{"compound": "film of NiSi2(110) on TiPtGe(110)", "method": "r²SCAN+rVV10", "remark": "this method failed a lab check: work of separation", "work of separation W_sep [J/m²]": 2.59}
{"compound": "Sn_Si at the C54-TiSi2(311)/Si(111) interface", "system": "1.3×10¹⁴ cm⁻²", "method": "HSE06", "remark": "an idealized interface; the same calculation in r2SCAN failed its lab check", "n-type Schottky barrier height [eV]": 0.38, "Φ_Bp [eV]": 0.77}
{"compound": "Pca21 CoAsS(010) on P63mc InN(10-10)", "method": "r²SCAN+rVV10", "work of separation W_sep [J/m²]": 1.42, "smallest cross-interface atomic separation [Å]": 1.71, "interfacial dipole [eV]": 0.69}
{"compound": "film of Y3Ge5(001) on NdCd(110)", "method": "r²SCAN+rVV10", "work of separation W_sep [J/m²]": 1.99, "smallest cross-interface atomic separation [Å]": 2.67, "contact potential difference Φ(Y3Ge5) − Φ(NdCd) [eV]": 0.88}
{"compound": "Si3Ge with an a-ZrO2 overlayer", "method": "r2SCAN", "remark": "a learned potential made the glass; this method failed its lab check", "density of the insulating layer [g/cm^3]": 5.262, "insulator's high-frequency relative permittivity ε_∞": 4.525}
{"compound": "film of SiTe2(0001) on AlAs(110)", "method": "r²SCAN+rVV10", "remark": "this method failed a lab check: work of separation", "work of separation W_sep [J/m²]": 0.33}
{"compound": "film of AlInP2(100) [zincblende (110)] on CaMg2Sb2(0001)", "method": "r²SCAN+rVV10", "work of separation W_sep [J/m²]": 0.88, "smallest cross-interface atomic separation [Å]": 2.49, "interfacial dipole [eV]": 1.04}
{"compound": "interface between ScCo and AlSb(001)", "method": "r2SCAN", "γ_int [J/m²]": 0.39}
{"compound": "film of Ta2N(10-10) on hexagonal YSi2(10-11)", "method": "r²SCAN+rVV10", "work of separation W_sep [J/m²]": 3.10, "smallest cross-interface atomic separation [Å]": 1.94, "contact potential difference Φ(Ta2N) − Φ(YSi2) [eV]": 0.16}
{"compound": "CaHfO3/BaTiO3 on PrScO3(001)", "method": "a dielectric-dependent hybrid + SOC", "valence band discontinuity ΔE_v (positive if higher in CaHfO3) [eV]": -0.740, "computed band gap of CaHfO3 [eV]": 6.637, "computed band gap of BaTiO3 [eV]": 3.127}
{"compound": "SrHfO3/LaScO3 on LaScO3(001)", "method": "a dielectric-dependent hybrid + SOC", "remark": "this method failed a lab check: barrier for electrons", "conduction band discontinuity ΔE_c (positive if higher in LaScO3) [eV]": 0.283}
{"compound": "film of HfH2(101) on KInTe2(100)", "method": "r²SCAN+rVV10", "remark": "this method failed a lab check: work of separation", "work of separation W_sep [J/m²]": 0.67}
{"compound": "4H-SiC with an a-Si0.9Al0.1O1.67N0.19 overlayer", "method": "r2SCAN", "remark": "a learned potential made the glass", "density of the insulating layer [g/cm^3]": 2.316, "insulator's high-frequency relative permittivity ε_∞": 2.297}
{"compound": "AlAs0.75Sb0.25/Al0.0625Ga0.9375As0.6875Sb0.3125, coherently strained to (110)-oriented InP", "method": "HSE06 + SOC", "conduction band discontinuity ΔE_c (positive if higher in Al0.0625Ga0.9375As0.6875Sb0.3125) [eV]": -0.463, "valence band discontinuity ΔE_v (positive if higher in AlAs0.75Sb0.25) [eV]": -0.500, "computed band gap of AlAs0.75Sb0.25 [eV]": 1.599, "computed band gap of Al0.0625Ga0.9375As0.6875Sb0.3125 [eV]": 0.636}
{"compound": "amorphous P0.6Sc0.4O2.1 on GaN", "method": "dielectric-dependent PBE0", "remark": "a learned potential made the glass", "computed insulator band gap [eV]": 8.631}
{"compound": "film of Cu(110) on MgB7(011)", "method": "r²SCAN+rVV10", "remark": "this method failed a lab check: work of separation", "work of separation W_sep [J/m²]": 3.19}
{"compound": "P21/m V2O5(001) on P63mc InN(0001)A", "method": "r²SCAN+rVV10 with HSE06 band edges", "valence band discontinuity ΔE_v (positive if higher in V2O5) [eV]": -1.10, "conduction band discontinuity ΔE_c (positive if higher in V2O5) [eV]": 1.05}
{"compound": "interface between Ir2P and β-Ga2O3(100)", "method": "r²SCAN with HSE06 band edges", "remark": "this method failed its lab check", "barrier height Φ_Bn [eV]": 1.10, "barrier height Φ_Bp [eV]": 3.09}
{"compound": "vertical WSTe/PtSSe heterostructure of monolayers", "method": "r²SCAN+rVV10 with HSE06 band edges", "conduction band discontinuity ΔE_c (positive if higher in WSTe) [eV]": 0.837}
{"compound": "interface between Ni2B and α-Ga2O3(0001)", "method": "r2SCAN", "γ_int [J/m²]": 1.99}
{"compound": "interface between Cr3Si and GaAs(110)", "method": "r2SCAN", "γ_int [J/m²]": 1.99}
{"compound": "vertical HfNCl/TeO2 heterostructure of monolayers", "method": "r²SCAN+rVV10", "interface binding energy [meV/Å^2]": 13.77, "interlayer distance [Å]": 3.044, "interfacial dipole [eV]": -0.045}
{"compound": "film of NbGa3(001) on ThP(100)", "method": "r²SCAN+rVV10", "work of separation W_sep [J/m²]": 1.71, "smallest cross-interface atomic separation [Å]": 2.71, "contact potential difference Φ(NbGa3) − Φ(ThP) [eV]": 1.46}
{"compound": "In0.125Al0.875As0.75P0.25/In0.5Ga0.5P, coherently strained to (001)-oriented GaAs", "method": "HSE06 + SOC", "conduction band discontinuity ΔE_c (positive if higher in In0.5Ga0.5P) [eV]": 0.042, "valence band discontinuity ΔE_v (positive if higher in In0.125Al0.875As0.75P0.25) [eV]": -0.065, "computed band gap of In0.125Al0.875As0.75P0.25 [eV]": 1.963, "computed band gap of In0.5Ga0.5P [eV]": 1.940}
{"compound": "interface between Dy and CdZnTe2(001)", "method": "r2SCAN", "γ_int [J/m²]": -1.90}
{"compound": "film of LaTe(100) on Ga2Se3(010)", "method": "r²SCAN+rVV10", "remark": "this method failed a lab check: work of separation", "work of separation W_sep [J/m²]": 1.29}
{"compound": "hexagonal MoTe2(0001)/BAs(111)B heterojunction", "method": "r²SCAN+rVV10 with HSE06 band edges", "valence band discontinuity ΔE_v (positive if higher in MoTe2) [eV]": -0.28, "conduction band discontinuity ΔE_c (positive if higher in MoTe2) [eV]": -0.83}
{"compound": "Ag3Nb on amorphous SiO2", "method": "r²SCAN with HSE06 band edges", "remark": "a learned potential made the glass; doubtful", "barrier height Φ_Bp [eV]": 5.337}
{"compound": "P63/mmc Pt2Si3(10-10) on Pca21 CoAsS(010)", "method": "r²SCAN+rVV10 with HSE06 band edges", "remark": "this method failed a lab check: a barrier's change between two metals on one substrate", "barrier height Φ_Bn [eV]": 0.63, "barrier height Φ_Bp [eV]": 1.16}
{"compound": "interface between HfPd3 and O-terminated diamond(001)", "method": "r²SCAN with HSE06 band edges", "remark": "this method failed its lab check", "barrier height Φ_Bn [eV]": 3.15, "barrier height Φ_Bp [eV]": 2.14}
{"compound": "film of WSe2(0001) on MgAl2O4(111)", "method": "r²SCAN+rVV10", "work of separation W_sep [J/m²]": 0.74, "smallest cross-interface atomic separation [Å]": 2.43, "interfacial dipole [eV]": 0.32}
{"compound": "Fm-3m Au(111) on Pm-3m ScPd3(111)", "method": "r²SCAN+rVV10", "work of separation W_sep [J/m²]": 3.16, "smallest cross-interface atomic separation [Å]": 2.82, "contact potential difference Φ(Au) − Φ(ScPd3) [eV]": 0.89}